DFT results

We ran DFT (r2SCAN) on C at the coincidence interface of Ir(111) with β-Si3N4(0001) (one solute atom per 1.60 nm², matched at 25:3 surface cells, rotated by 30°, Si3N4 strained by 3.2% and 3.2%) (remark: not checked against measurements; an idealized interface, with no sites tried inside the Si3N4; may include a gain of the host's own) and found that its solute binding energy at the most stable site relative to an interstitial site in bulk Ir, negative if bound is -3.09 eV.
We ran r²SCAN+rVV10 on the reaction Zr* + 4 F* + 3 Hacnac(g) → Zr vacancy + ZrF(acnac)3(g) + 3 HF(g) (acnac = 4-iminopent-2-en-2-olate) at a top Zr atom (originally bonded to 6 F; already out on the surface, 6.4 Å from its lattice site) on fluorinated (-111)-oriented slab of monoclinic ZrO2 with 18.0 × 10¹⁴ fluorine atoms per cm² (on a reconstructed surface, cell area 1.33 nm²) (remark: this method missed its lab check on which materials etch; the last uptake includes an O atom's return to its site; the surface has many rebuilt forms, and lower ones may exist; the surface is metastable, as it has a lower form) and found that its overall energy of reaction per atom etched is 2.96 eV.